First-principles data

At the GGA-PBE level, a (100) film of CrP (≈8 Å thick, P → Sb substitution at the outermost P sites) shows a mean density of states in a window of roughly ±0.2 eV centred on E_F of 1.082 states/eV per atom, a spin polarization near the Fermi level of -0.40 % and a maximum spin magnetic moment on a single atom of 0.418 Bohr magnetons. At the r²SCAN level, AuCuSn2 (Imm2) shows a mean density of states in a window of roughly ±0.2 eV centred on E_F of 0.290 states/eV per atom. At the GGA-PBE level, the (11-20) surface of θ-TaN (P-6m2) (5.9 Å film) shows a mean density of states in a window of roughly ±0.2 eV centred on E_F of 0.559 states/eV per atom. According to r²SCAN, Ni3Cd2Sn2(110) surface (C2/m) (film 8.0 angstroms in thickness) has a mean density of states in a window of roughly ±0.2 eV centred on E_F of 0.622 states/eV per atom.